DFT results

* one CH₄ molecule on a suspended h-BN monolayer with an H-passivated 13-atom hole (three rings sharing one B), one H on each of its 9 rim atoms: RPBE-D3(0) on r²SCAN+rVV10 geometries (remark: r2SCAN+rVV10 missed its lab check on the few such cases measured; partly strain, at r2SCAN+rVV10's lattice constant; only a gas that has settled in a well meets a barrier) permeation TS energy (gas-phase reference) -0.179 eV